Simulation summary

first intermediate in the aqueous cleavage of the Ge-H bond of GeH3-H by OH⁻, 3 further explicit waters, etchant at 1 mol/L, associative path; at this point: adduct
functional: ωB97M-V/SMD//B3LYP-D4
Wiberg bond index of the Ge–H bond to the leaving group: 0.76
central Ge atomic charge (IAO): 0.49 e
intrinsic atomic orbital (IAO) charge of the departing hydrogen: -0.26 e
Ge-O Wiberg bond order (new bond): 0.28

amorphous SiO2 film surface with an areal OH density of 4.1/nm², reaction C4H12NSi* + NH3 → C4H14N2Si + H* at a full inhibitor layer of bis(dimethylamino)dimethylsilane (bound by SiMe2(NMe2)2 + H* → SiC4H12N* + C2H7N; 2.1 per nm²), surface cell area 1.45 nm², p = 10 Pa
functional: transition-state theory on optB88-vdW//r2SCAN+rVV10
remark: r2SCAN+rVV10 missed its lab check on layers' densities and losses; one patch of a glass that a learned potential made; the slab has a lower form
Ea(from adsorbed state, 250 °C) in the Arrhenius rate law: 1.10 eV
lg(k/s⁻¹) for the reaction starting from the adsorbed state, 250 °C: 0.4
log10(k_rev/s⁻¹) at 250 °C: 5.2
Arrhenius activation energy for desorption of the gaseous product at 250 °C: 1.17 eV
base-10 logarithm of the product desorption rate constant in s⁻¹ at 250 °C: 7.4
log10 of the reactive sticking probability at 250 °C: -12.5

IGZO [P2/m], Hg substituting for Ga (HgGa), cation-ordered structure, lowest-energy configuration for each charge state
functional: HSE06
remark: the supercell may bias an open shell's anisotropy; not checked against measurements
ε(0/-1) − E_VBM at ΔV/V = -1.5% (hydrostatic): 1.218 eV
ε(0/-1) − E_VBM at ΔV/V = +1.5% (hydrostatic): 1.174 eV
defect level E(0/-1) − Ev, (001) biaxial strain of -2%: 1.213 eV
defect level E(0/-1) − Ev, (001) biaxial strain of +2%: 1.145 eV
defect level E(0/-1) − Ev, uniaxially stressed along [100] to -1% strain: 1.185 eV
defect level E(0/-1) − Ev, uniaxially stressed along [100] to +1% strain: 1.209 eV

acetic acid adsorbed on Mo(110), with half a layer of O in threefold hollows (2×1), 0.89 intact molecules per nm²
functional: vdW-DF2
remark: not checked against measurements
E_slab+ads − E_slab − E_ads,free: -1.00 eV

gas-phase dissociative ionization e⁻ + HfCl3(OiPr) → HfCl3 + OiPr⁺ (rearranged) + 2 e⁻
functional: ωB97M-V//ωB97X-D3(BJ)
remark: not checked against measurements
thermochemical threshold at 0 K: 11.02 eV

the gas-phase reaction Mo(O)Et4 → Mo(O)HEt3 + C2H4
functional: r2SCAN-D4//ωB97M-V
remark: not checked against measurements
ΔH‡ (298 K), one step: 91.3 kJ mol⁻¹

nickel disilicide [Fm-3m], randomly placed P atoms on Si sites, concentration 4% on the silicon sublattice, 2.9 per 100 sites overall, frozen ions, orientationally averaged
functional: r2SCAN + Kubo-Greenwood on PBEsol geometries
remark: not checked against measurements; the extrapolation to zero broadening is over 20% unsure
residual resistivity ρ0: 19.3 μΩ-cm
specific residual resistivity of the defects ρ0/c: 6.7 μΩ cm per % of sites

amorphous In-Ga oxide (In:Ga = 3:1), O atom (of a hydroxyl; neighbours In at 2.15 Å (which has 6 O), In at 2.19 Å (5 O); H at 0.972 Å; 0.97 Å from the defect) at interstitial H (charge -1; as a hydroxyl; nearest metals In at 2.6 Å, In at 2.6 Å, In at 3.2 Å, Ga at 3.2 Å and In at 3.3 Å)
functional: r2SCAN
remark: not checked against measurements; a learned potential made the glass; it may ionize in a larger cell; metals trap two of the electrons, and in HSE06 such forms are almost never as stable as charge +1; without the cell's charged background, about 0.2 eV higher per unit of positive charge; with the core hole its sign may differ
initial-state O 1s core-level binding energy shift relative to the O average in the defect-free film: 0.34 eV
O 1s binding energy shift without final-state effects, relative to the same atom in the absence of the defect: 0.00 eV

non-crystalline In-Ga oxide of metal composition In:Ga = 2:1, O atom (bonded to 3 In and 1 Ga; 3.20 Å from the defect) at an O vacancy (charge 0; the missing O was bonded to 1 In and 2 Ga; nearest metals In at 1.7 Å, Ga at 1.8 Å, Ga at 2.5 Å, Ga at 3.3 Å and In at 3.4 Å)
functional: r2SCAN
remark: such values missed their lab check; a learned potential made the glass; includes a lasting rearrangement of the glass
¹⁷O QCC (C_Q): 3.25 MHz
asymmetry parameter η of the electric field gradient tensor: 0.72

uncharged 180° domain wall in an SnS-type monolayer of SnTe, at +4% strain along the armchair axis with the other axis held, started between two rows, two walls per 6 cells
functional: r2SCAN+rVV10
remark: not checked against measurements; the wall may be at a saddle, and functionals differ widely
σDW (negative if stripe domains are more stable): 42.69 meV/Å
maximum polar displacement within a domain as a fraction of the single-domain value: 0.72

polar Pca2₁ phase of Hf0.5Zr0.5O2 with 6.25 cat.% Gd and compensating vacancies on 1.56% of O sites, lattice-matched to the polar phase's (001) plane under -1% biaxial strain, own minimum-energy orientation, cation disorder from a single Hf15Zr15Gd2O63 SQS
functional: r2SCAN+rVV10
average Bader charge of Gd: 2.19 e
average Bader charge of Hf: 2.73 e
average Bader charge of Zr: 2.68 e
average Bader charge of O: -1.36 e

germanium-doped ZrO2, antipolar orthorhombic phase (Pbca), dopant concentration 6.25% of cation sites, lattice-matched to the polar phase's (111) plane under -3% biaxial strain, own minimum-energy orientation, cation disorder from a single Zr30Ge2O64 SQS
functional: PBEsol
remark: not checked against measurements
smallest pseudocubic lattice constant: 4.966 Å
intermediate pseudocubic lattice parameter: 5.011 Å
longest pseudocubic lattice parameter: 5.188 Å